Computed values

Crystal	Case	Method	Remark	Ru 4d share of the extra electron's orbital in the rearranged anion [%]	C 2p share of the extra electron's orbital in the rearranged anion [%]	Ru 5s share of the extra electron's orbital in the rearranged anion [%]	Root-mean-square radius of the extra electron's orbital in the rearranged anion [Å]
gaseous RuCp(dmpd)	name: (cyclopentadienyl)(2,4-dimethylpentadienyl)ruthenium	ωB97M-V//ωB97X-D3(BJ)	the ion is at best metastable	50	38	6	2.0